First-principles data

Within PBE, CCaN$_2$ (R-3m, rhombohedral) (+1% (0001) biaxial strain) is found to have a mean electron effective mass of 0.62 m_e.